First-principles data

formula, system, theory, remark, "infrared intensity (per cell, field normal to the surface) [km/mol]"
otherwise H-covered Si(001)-2×1, "band of the Si-H stretch of SiH bonded to Cl and two Si (one mode per cell) at the reacting site before the step Cl* + H* → HCl(g) (with one atom from each of two neighbouring top atoms that aren't dimerised (SiH-Cl and GeH-H); each site atom also has an outer H), 2.4 nm² cell", rev-vdW-DF2, not checked against measurements, 0.0